DFT (PBEsol) predicts that Na3SbF6 (space group R3) has a formation enthalpy of -2.6 eV per atom.